First-principles data

crystal; space group; case; functional; remark; exfoliation energy in HSE06+MBD-FI [meV/Å²]
CrSiTe3; R-3; scheme: MBD-FI, parts: layers; HSE06+MBD-FI (on r²SCAN+rVV10's structures); -; 15.82
LiAgCl4; C2/c; scheme: MBD-FI, parts: layers; HSE06+MBD-FI (on r²SCAN+D4's structures); unreliable with an alkali metal; 10.6
Hf3Te2; I4/mmm; scheme: MBD-FI, parts: layers; HSE06+MBD-FI (on r²SCAN+D4's structures); -; 31.4
KNH2; P21/m; scheme: MBD-FI, parts: layers; HSE06+MBD-FI (on r²SCAN+rVV10's structures); unreliable with an alkali metal; 26.9
CdI2-type HfS2; -; scheme: MBD-FI, parts: layers; HSE06+MBD-FI (on r²SCAN+D4's structures); -; 13.7
Ge3Sb2O9; P63/m; scheme: MBD-FI, parts: layers; HSE06+MBD-FI (on r²SCAN+rVV10's structures); -; 33.4